DFT results

Zn_i migration in HfC (Fm-3m) was studied in RPBE on r2SCAN geometries (remark: not checked against measurements), where its migration barrier in all three dimensions equals 1.59 eV and its highest saddle-point energy along the Zn diffusion path relative to bulk Zn equals 7.97 eV.